DFT results

When ZrLi2Na2O4 in C2/m is calculated with r2SCAN, the average electron effective mass is 0.69 m_0.
We ran r²SCAN+U on UYbBa2O6 in P-1 and found that its dNN(U–O) is 2.16 Å, its dNN(Yb–O) is 2.22 Å and its dNN(Ba–O) is 2.71 Å.